Calculated properties

Formula; Case; Functional; Remark; Activation enthalpy at 298 K (from separated reactants, singlet path) [kJ/mol]
the gas-phase ligand exchange Ta(C2H5)(CH3)3Cl + Zn(C2H5)2 → Ta(C2H5)2(CH3)3 + Zn(C2H5)Cl; -; r²SCAN-D4//ωB97X-D3(BJ); "not checked against measurements; the saddle lies below the separated products"; 24.5
gas-phase ligand exchange Ir(hfac)(CO)2 + SiH3N(CH3)2 → Ir(N(CH3)2)(CO)2 + SiH3OC(CF3)(CHC(CF3)(O)); hfac: hexafluoroacetylacetonate; ωB97M-V//ωB97X-D3(BJ); "not checked against measurements; the saddle lies below the separated products; a far lower saddle may exist"; 43.0
ligand-exchange pathway from ZrHF3 + SiH4 to ZrH2F2 + SiH3F in the gas phase; -; PW6B95-D3(BJ)//ωB97X-D3(BJ); "not checked against measurements; the saddle lies below the separated products"; 86.4
gas-phase protolysis MoO2(acac)2 + CH3OH → MoO2(CH3O)(acac) + Hacac; Hacac: acetylacetone (enol), acac: acetylacetonate; ωB97M-V//ωB97X-D3(BJ); "this method missed its lab check on activation energies; the saddle lies below the separated products"; -15.7
the gas-phase protolysis Si(OCH3)4 + CH3SH → Si(OCH3)3(SCH3) + CH3OH; -; ωB97M-V//ωB97X-D3(BJ); this method missed its lab check on activation energies; 127.9
the gas-phase protolysis Hf(N(CH3)2)4 + N2H4 → Hf(N(CH3)2)3(NH2NH) + HN(CH3)2; -; PBE0-D3(BJ)//ωB97X-D3(BJ); the same calculation in ωB97M-V missed its lab check on activation energies; -23.6
gas-phase reaction MoH2Cp2 + SiF(OH)(OSiH3)2 → MoH(OSiF(OSiH3)2)Cp2 + H2; "second reactant: a molecular model of a silanol beside a fluoride; surface modeled: silica"; PBE0-D3(BJ)//ωB97X-D3(BJ); not checked against measurements; 146.3
ligand-exchange pathway from RuOF4 + Zn(C2H5)2 to RuO(C2H5)F3 + Zn(C2H5)F in the gas phase; -; ωB97M-V//ωB97X-D3(BJ) (ωB97X-V for some structures); "not checked against measurements; a lower saddle may exist"; -15.2